AlSb, O at the Sb position (O<sub>Sb</sub>), charge +1, O relaxed off the site; DFT (r2SCAN); O–Al distance for the 2 nearest Al atoms among the neighbors of O and of its initial site 1.74 Å; O–Al stretching force constant for the 2 nearest Al atoms among the neighbors of O and of its initial site 16.9 eV/Å²; interatomic distance between O and the 3rd through 4th nearest of the aluminum atoms neighboring it or its unrelaxed position 3.83 Å; radial force constant for the 3rd to 4th shortest O–Al contacts (counting Al atoms neighbouring O or its unrelaxed site) -0.5 eV/Å²